First-principles data

Er2Cr2C3(001) surface (C2/m) / DFT (r2SCAN) / workfunction 2.58 eV